| formula | space group | system | theory | result |
|---|---|---|---|---|
| h-BN | P63/mmc | Al on B's site next to C on B's site, at the measured lattice, charge 0, spin 1/2, about C1 symmetry, nucleus: B with 3 N at 1.45 Å, 2.48 Å from the atom with the most spin | r2SCAN on HSE06 geometries | boron-11 quadrupole coupling constant (QCC) 3.49 MHz; Voronoi atomic spin population ρ 0.030 electrons |
| wurtzite GaN | P63mc | B on Ga's site next to Fe on Ga's site, charge -1, spin 2, about C1 symmetry, nucleus: B with 4 N at 1.59 to 1.70 Å, part of the defect, 3.13 Å from the atom with the most spin | hybrid DFT (HSE06) | boron-11 quadrupole coupling constant (QCC) -0.71 MHz; η 0.32; Voronoi atomic spin population ρ 0.004 electrons |